With TASK, we obtain for GeTiN2O [I4mm, tetragonal] a hole mass (harmonic mean over directions) of 0.610 m_e.
Calculations on LiNbTe2 [P63/mmc] with optB88-vdW yield a hole mass (harmonic mean over directions) of 0.864 m_e.
Calculations on scandium niobate [C2/c, monoclinic] with optPBE-vdW (remark: doubtful) yield a hole mass (harmonic mean over directions) of 2.445 m_e.
Calculations on CsLuO2 [P63/mmc, hexagonal] with r2SCAN yield a hole mass (harmonic mean over directions) of 1.247 m_e.
With r2SCAN+D3(BJ), we obtain for K2SnTeO6 [R3, rhombohedral] (remark: doubtful) a hole mass (harmonic mean over directions) of 6.177 m_e.
With PBEsol, we obtain for Ba2AgAs [R3m] a hole mass (harmonic mean over directions) of 0.890 m_e, a shear modulus (Hill average) of 11.12 GPa, a Young's modulus (Hill average) of 28.69 GPa, an elastic constant C11 of 38.23 GPa and an elastic constant C12 of 18.45 GPa.
Calculations on BaSiSe3 [C2/m] with HSE06 (remark: doubtful) yield a hole mass (harmonic mean over directions) of 1.043 m_e.
Calculations on Sr2PBr [I41/amd, tetragonal] with GLLB-SC yield a hole mass (harmonic mean over directions) of 1.005 m_e.
Calculations on Si2SSe3 [C2, monoclinic] with r2SCAN yield a hole mass (harmonic mean over directions) of 1.020 m_e.
With HSE06, we obtain for NaAlSnO4 [I-4, tetragonal] (remark: doubtful) a hole mass (harmonic mean over directions) of 4.503 m_e.
Calculations on YPdP [F-43m, cubic] with LDA yield a hole mass (harmonic mean over directions) of 0.145 m_e.
With PBEsol, we obtain for SrCd2PbTeSe3 [Pm, monoclinic] (remark: doubtful) a hole mass (harmonic mean over directions) of 0.463 m_e.
Calculations on LiAsCO [Cmcm, orthorhombic] with rVV10 yield a hole mass (harmonic mean over directions) of 0.665 m_e, a shear modulus (Hill average) of 8.07 GPa, a Young's modulus (Hill average) of 21.77 GPa and a Poisson's ratio (Hill average) of 0.349.
With r2SCAN+D3(BJ)-ATM, we obtain for RbCdInBr6 [P312] (remark: doubtful) a hole mass (harmonic mean over directions) of 2.394 m_e.
Calculations on Rb2BaSn2Te4 [C2/m, monoclinic] with PBEsol (remark: doubtful) yield a hole mass (harmonic mean over directions) of 0.706 m_e.
With PBEsol, we obtain for Rb2CN2 [C2/m] (remark: doubtful) a hole mass (harmonic mean over directions) of 2.392 m_e.
Calculations on Ag3NbO4 [Imm2, orthorhombic] with TASK (remark: doubtful) yield a hole mass (harmonic mean over directions) of 1.566 m_e.
With HISS, we obtain for Au2MnZrSe4 [Fmm2] (remark: doubtful) a hole mass (harmonic mean over directions) of 0.866 m_e.
Calculations on BeInAlS4 [I-4, tetragonal] with r2SCAN+rVV10 (remark: doubtful) yield a hole mass (harmonic mean over directions) of 0.700 m_e.
With HSEsol, we obtain for Pb4SeS2Te [C2/m, monoclinic] (remark: doubtful) a hole mass (harmonic mean over directions) of 0.117 m_e.
Calculations on SrGeTe2 [R-3m, rhombohedral] with TASK yield a hole mass (harmonic mean over directions) of 0.681 m_e.
Calculations on Na2CdSiSe4 [I-4, tetragonal] with rev-vdW-DF2 yield a hole mass (harmonic mean over directions) of 1.113 m_e.
With N12, we obtain for Fr2RbBiF6 [Fm-3m] a hole mass (harmonic mean over directions) of 1.842 m_e.
With r2SCAN, we obtain for Zn3Te2Cl2 [I213, cubic] a hole mass (harmonic mean over directions) of 1.668 m_e.